Computed values

1. Ni2Pd [#71]: MEAM (force field) (remark: without LO-TO splitting) highest phonon wavenumber at q = 0 (without LO–TO splitting) 242 cm⁻¹
2. Al2IrRh [#123]: MACE-MPA-0 (machine-learned potential) single-crystal elastic constant C44 125.4 GPa, ν_VRH 0.297, polycrystalline longitudinal elastic wave velocity v_l 5.922 km s⁻¹, polycrystalline shear wave velocity 3.182 km s⁻¹, Debye temperature from elastic constants 443.4 K
3. Ca3SnI8 [P3m1], +1% biaxial strain in the (0001) plane: DFT (LDA) E_strained − E_unstrained 0.873 meV per atom, avg. in-plane stress (+ = tension) 0.365 GPa
4. Cd3ZnS4 [Pm], on the lattice of Cd3ZnSe4: DFT-r2SCAN electron effective mass 0.15 m_e